Computed values

According to scalar-relativistic r2SCAN, an isolated pair of neutral Na and Bi atoms (lowest electronic state found, the interaction energy over the bare nuclei's repulsion) (remark: not checked against measurements; lacks spin-orbit coupling, which matters here) has a ratio of the interatomic potential to the unscreened nuclear Coulomb repulsion at 2.6 Å of -0.000167.
At the optB88-vdW//rev-vdW-DF2 level, the reaction chain-C6* → CCCCC* + C* on Si-terminated MnP-type RhSi(011) (axes b < a < c) (chain-C6: a chain of bare carbon atoms) (remark: not checked against measurements) shows an energy change of the surface reaction, each species adsorbed on its own of 1.06 eV.
According to harmonic transition-state theory on optB88-vdW//rev-vdW-DF2, the dissociation of adsorbed CH2NH into adsorbed CHNH and H on Ni/Si-terminated NiSi(010) (b < a < c setting) (remark: the same calculation in rev-vdW-DF2 missed its lab check on barriers) has a log10 of the forward rate coefficient in s⁻¹ at 200 °C of 3.5, a log10 of the forward rate coefficient in s⁻¹ at 300 °C of 5.3, a log10 of the forward rate coefficient in s⁻¹ at 400 °C of 6.6, a log10 of the reverse rate coefficient in s⁻¹ per surface site at 300 °C, for unit coverages of the reacting species of 6.6 and a reactive sticking coefficient at 300 °C (log10) of 0.0.
According to r2SCAN+rVV10, polar orthorhombic (Pca21) HfO2 with Ca on 3.12% of the cation sites and compensating vacancies on 1.56% of the O sites ((111) film at 0% biaxial strain, one quasi-random Hf31CaO63 cell, uniform polarization reversal with oxygen crossing the cation planes, through Pbcm) (remark: this method missed its lab check; real films switch at far lower fields) has an intrinsic switching field from the maximum slope of the energy path, forward of 19.5 MV/cm and an intrinsic coercive field for backward switching, from the steepest slope of the energy path of 18.3 MV/cm.
According to scalar-relativistic r2SCAN, the isolated neutral Al–Tl diatomic system (lowest electronic state found, head-on collision, by centre-of-mass energy) (remark: not checked against measurements; lacks spin-orbit coupling, which matters here) has a minimum interatomic separation R_min in a collision at 1 eV of 1.981 angstrom, a minimum interatomic separation R_min in a collision at 3 eV of 1.845 angstrom, a minimum interatomic separation R_min in a collision at 10 eV of 1.609 angstrom, a minimum interatomic separation R_min in a collision at 30 eV of 1.348 angstrom and a minimum interatomic separation R_min in a collision at 100 eV of 1.063 angstrom.
At the PBEsol ΔSCF on HSE06 geometries level, the mean line of the regular O atoms inside the amorphous HfSiO4 in a stack of Si(001)–HfSiO4 interface (remark: one small model of the interface) shows a Si-VBM-referenced O 1s binding energy Eb with single-line calibration to experiment of 531.69 eV.
According to DFT-r2SCAN, wurtzite ZnS alloyed with Cd at 25% of the cation sites (stress-free, one quasi-random Zn36Cd12S48 cell, single domain) (remark: not checked against measurements) has an elastic stiffness C11 of 113 GPa, an elastic stiffness C12 of 57 GPa, an elastic stiffness C13 of 46 GPa, an elastic stiffness C33 of 132 GPa and an elastic stiffness C44 of 25 GPa.
At the RPBE on rescaled r2SCAN geometries level, an isolated [111] nanowire with a diameter of 0.49 nm, made of tantalum metal (Ta) (Im-3m) (3 atoms per repeat, 300 K, current along the wire) (remark: not checked against measurements; functionals differ widely on its moments) shows a ballistic quantum conductance at ΔEF = -0.2 eV of 3.93 G₀, a ballistic quantum conductance at ΔEF = -0.1 eV of 3.47 G₀, a ballistic quantum conductance at ΔEF = +0.1 eV of 3.58 G₀ and a ballistic quantum conductance at ΔEF = +0.2 eV of 4.04 G₀.